DFT results

the reaction Al(CH3CH(CH2)CH3)(EtCp)* → Al(EtCp)* + CH3CH(CH2)CH3* on Al/Co-terminated CoAl(110) | optB88-vdW//rev-vdW-DF2 (remark: this method puts whole depositions too far uphill; the program warned about an electronic state) | Δ$_{r}$E for separately adsorbed species: 0.16 eV
reaction Ru(Me-amd)2(CO)2* + O* → Ru(CH3NC(CH2)NCH3)(Me-amd)(CO)2* + OH* on Ru(10-11), Me-amd: N,N'-dimethylacetamidinate | RPBE//rev-vdW-DF2 (remark: this method puts whole depositions too far uphill) | Δ$_{r}$E for separately adsorbed species: 0.50 eV
bond scission of adsorbed SiBr$_{3}$ that gives SiBr$_{2}$* and Br* on molybdenum (110) | rev-vdW-DF2 (remark: not checked against measurements) | Δ$_{r}$E for separately adsorbed species: -1.91 eV
bare Cu(111), reaction Ru(tmm)(CO)3 → Ru(tmm)(CO)2* + CO* (Ru(tmm)(CO)3 = tricarbonyl(trimethylenemethane)ruthenium) at a full inhibitor layer of 2,2,6,6-tetramethyl-3,5-heptanedione (enol) (bound by Hthd → C11H19O2* + ½ H2; 1.3 per nm²), 1.48 nm² cell | optB88-vdW//r²SCAN+rVV10 (remark: not checked against measurements; the inhibitors move aside, over an unknown barrier) | E(adsorbed products) − E(separated reactants): -0.47 eV
reaction Ti(N(CH3)2)* + H* → Ti* + HN(CH3)2* on Al-terminated γ-TiAl(110) | rev-vdW-DF2 (remark: this method puts whole depositions too far uphill) | Δ$_{r}$E for separately adsorbed species: 0.98 eV
amorphous Si3N4 with 4.3 NH2 and 4.3 NH per nm², reaction N-H* + GeH4 → N-GeH3* + H2, 1.16 nm² cell | HSE06-D3(BJ)//r²SCAN+rVV10 (remark: not checked against measurements; its edge-sharing tetrahedra may be unusually reactive; one patch of a glass that a learned potential made; the slab has a lower form) | E(adsorbed products) − E(separated reactants): -0.18 eV | energy of the separated products relative to the separated reactants: -0.04 eV | energy cost of desorbing the volatile by-product: 0.13 eV
elementary step CH$_{3}$CHCH$_{2}$* → CH$_{3}$CCH$_{2}$* + H* at the N/Ti-terminated (100) surface of TiN | r²SCAN+rVV10//rev-vdW-DF2 (remark: not checked against measurements) | Δ$_{r}$E for separately adsorbed species: 0.85 eV
amorphous HfO$_{2}$ with 6.7×10¹⁴ OH/cm², reaction [I]* + HfCl4 → Cl* + [I]HfCl3 at a full inhibitor layer of iodoethane (bound by EtI → C2H5* + I*; 1.7 per nm²), 1.19 nm² surface unit cell | HSE06-D3(BJ)//r²SCAN+rVV10 (remark: not checked against measurements; one patch of a glass that a learned potential made) | energy of the separated products relative to the separated reactants: 1.42 eV
reaction MoH2(Cp)* → MoH(Cp)* + H* on Si-terminated tetragonal MoSi2(112) | r²SCAN+rVV10//rev-vdW-DF2 (remark: this method puts whole depositions too far uphill) | Δ$_{r}$E for separately adsorbed species: -1.10 eV
H-covered Si(110) surface, apart from the reacting sites, reaction GeH4(g) → GeH3* + H* (dissociative adsorption; GeH3 goes to the Si atom and H to the Ge atom) at two bonded surface atoms (bare Si and bare Ge), surface cell area 1.25 nm² | rev-vdW-DF2//r²SCAN+rVV10 (remark: not checked against measurements; one fragment hasn't reached its own site; other bonds change too) | E(product) − E(separated reactants): -0.66 eV
amorphous SiO$_{2}$ surface bearing 4.1 Si-CH$_{3}$ groups per square nanometer, etch step (*O)3Si(CH3) + HF(g) + NH3(g) → (*O)2SiF(CH3) + *OH + NH3(g) (HF breaking the Si-O back bond, with NH3 as the proton's relay), Si center with bond distances of 1.61, 1.64 and 1.66 Å to O and 1.84 Å to C before reaction, 1.66 Å bond cleaved, 1.45 nm² simulation cell | RPBE//r²SCAN+rVV10 (remark: not checked against measurements; may include the release of crowding strain; one patch of a glass that a learned potential made; one site of one small amorphous model) | energy of the separated products relative to the separated reactants: -1.70 eV | relative energy of the adsorbed product state (separated reactants = 0): -1.91 eV
Si(111) capped by a monolayer of H, one on each topmost Si, etch step (*Si)SiHF2 → *SiH + SiF2(g) (SiF2 leaving), surface unit cell of 1.15 nm² | r²SCAN+rVV10 (remark: not checked against measurements) | surface reaction energy before product desorption: 1.56 eV